| Crystal | System | Functional | Remark | Computed mean energy of the majority-spin Ga s level in the gap relative to the VBM [eV] | Computed lower edge of the majority-spin Ga s in-gap level relative to the valence band maximum [eV] | Computed E_top of the majority-spin Ga s gap level − E_VBM [eV] | Fractional occupation of the majority-spin Ga s level within the gap [%] | on-site Ga contribution to the majority-channel Ga s state in the forbidden gap [%] |
|---|---|---|---|---|---|---|---|---|
| gallium-doped c-ZnS (F-43m) (Ga on 6.25% of Zn sites, 1.6×10²¹ Ga atoms per cm³) | periodic array of neutral dopants, at the undoped r2SCAN lattice, no spin-orbit coupling | LAK on r2SCAN geometries | not checked against measurements | 2.70 | 2.51 | 2.75 | 100 | 40 |